First-principles data

Sc3O (P6322) by HSE06 => calculated band gap 0.00 eV